With PET-MAD-S 1.6 (machine-learned potential), we obtain for trigonal MgZn2SeTe2 in P3m1 an elastic modulus C44 of 15.71 GPa, a ν_VRH of 0.305, a speed of sound (longitudinal, polycrystalline) of 3.838 km s⁻¹, a transverse wave speed cT in a polycrystalline solid of 2.031 km s⁻¹ and a ΘD (elastic) of 222.4 K.
Calculations on cubic LiCdIrH6 in F-43m with N12 yield an elastic modulus C44 of 29.66 GPa, a ν_VRH of 0.312, a speed of sound (longitudinal, polycrystalline) of 3.852 km s⁻¹, a transverse wave speed cT in a polycrystalline solid of 2.013 km s⁻¹ and a ΘD (elastic) of 329.8 K.
Calculations on trigonal Sc2GaAlN4 in P3m1 with PET-OMAD-S (machine-learned potential) yield an elastic modulus C44 of 58.51 GPa, a ν_VRH of 0.332, a speed of sound (longitudinal, polycrystalline) of 7.708 km s⁻¹, a transverse wave speed cT in a polycrystalline solid of 3.869 km s⁻¹ and a ΘD (elastic) of 556.8 K.
With PET-OMat-S (machine-learned potential), we obtain for tetragonal Co2TaSi2 in I4/mmm an elastic modulus C44 of 90.16 GPa, a ν_VRH of 0.304, a speed of sound (longitudinal, polycrystalline) of 5.977 km s⁻¹, a transverse wave speed cT in a polycrystalline solid of 3.173 km s⁻¹ and a ΘD (elastic) of 451.7 K.
With GGA-PBEsol, we obtain for trigonal HgCd3S2Te2 in P3m1 an elastic modulus C44 of 11.62 GPa, a ν_VRH of 0.366, a speed of sound (longitudinal, polycrystalline) of 3.323 km s⁻¹, a transverse wave speed cT in a polycrystalline solid of 1.526 km s⁻¹ and a ΘD (elastic) of 166.0 K.
Calculations on trigonal Ti3V3C4Si2 in P3m1 with PET-OMAD-S (machine-learned potential) yield an elastic modulus C44 of 181.2 GPa, a ν_VRH of 0.221, a speed of sound (longitudinal, polycrystalline) of 8.722 km s⁻¹, a transverse wave speed cT in a polycrystalline solid of 5.222 km s⁻¹ and a ΘD (elastic) of 773.9 K.
With SevenNet-0 (machine-learned potential), we obtain for rhombohedral Rb4SnP2 in R-3m an elastic modulus C44 of 3.74 GPa, a ν_VRH of 0.332, a speed of sound (longitudinal, polycrystalline) of 2.483 km s⁻¹, a transverse wave speed cT in a polycrystalline solid of 1.244 km s⁻¹ and a ΘD (elastic) of 120.0 K.
With PET-OMat-S (machine-learned potential), we obtain for tetragonal NaCa3Zn2 in P4mm an elastic modulus C44 of 13.09 GPa, a ν_VRH of 0.214, a speed of sound (longitudinal, polycrystalline) of 3.550 km s⁻¹, a transverse wave speed cT in a polycrystalline solid of 2.141 km s⁻¹ and a ΘD (elastic) of 226.8 K.